Computed values

Y2Sc5Ni2 (space group Cmce) by r²SCAN → DOS(E_F) 0.96 per eV per atom
Er5Bi3 (space group Pnma) by r²SCAN+rVV10 → DOS(E_F) 0.66 per eV per atom
Ba2Sn7 (space group R-3m) by r²SCAN → DOS(E_F) 0.58 per eV per atom
Ni4CuAl3 (space group P4/mmm) by r²SCAN → DOS(E_F) 0.46 per eV per atom
La3Ag4Si2 (space group C2/m) by r²SCAN → DOS(E_F) 0.29 per eV per atom
Sr8In (space group I4/mmm) by r²SCAN → DOS(E_F) 0.78 per eV per atom
Er11In6Ge4 (space group I4/mmm) by r²SCAN → DOS(E_F) 0.38 per eV per atom
W2OsB2 (space group Pnnm) by r²SCAN → DOS(E_F) 0.48 per eV per atom
Sr2Rh3PdGe4 (space group P-4m2) by r²SCAN → DOS(E_F) 0.74 per eV per atom
Ag3Au4Al2 (space group C2/m) by r²SCAN → DOS(E_F) 0.23 per eV per atom
Mn12Zn4CN3 (space group P4/mmm) by r²SCAN → DOS(E_F) 0.41 per eV per atom
Sr2AlSnSe5 (space group Cmc21) by r²SCAN+rVV10 → DOS(E_F) 0.28 per eV per atom
Sr2Ge2Bi (space group P4/mbm) by r²SCAN+rVV10 → DOS(E_F) 0.24 per eV per atom
Ti4TaIn (space group C2/m) by r²SCAN → DOS(E_F) 1.02 per eV per atom
Ta3Ni20B6 (space group Fm-3m) by r²SCAN → DOS(E_F) 0.63 per eV per atom
Zr2TiNi2Pd2As4 (space group Pm) by r²SCAN → DOS(E_F) 0.17 per eV per atom
V4GaAl (space group P4/mmm) by r²SCAN → DOS(E_F) 1.05 per eV per atom
Rb3Pb2CeSe6 (space group C2/m) by r²SCAN+rVV10 → DOS(E_F) 0.56 per eV per atom
HfTaFe2 (space group Fm-3m) by r²SCAN → DOS(E_F) 0.58 per eV per atom
Ti3MoIn2 (space group Cmmm) by r²SCAN → DOS(E_F) 0.36 per eV per atom
La8Ag2Al (space group C2/m) by r²SCAN → DOS(E_F) 0.82 per eV per atom
Sc2FeGe2 (space group C2/m) by r²SCAN → DOS(E_F) 0.39 per eV per atom
TiNbNi2Si4 (space group P4mm) by r²SCAN → DOS(E_F) 0.41 per eV per atom
Sc6Cu5Au (space group Cmmm) by r²SCAN → DOS(E_F) 0.63 per eV per atom